LuSe2 (P4/nmm): theory against experiment

Lattice constant a. Calculations give 4.017 Å with r2SCAN meta-GGA. Measurements give 3.936 Å (Cu2Sb type).

Lattice constant c. Calculations give 8.16 Å with r2SCAN meta-GGA. Experiment gives 8.147 Å (Cu2Sb type).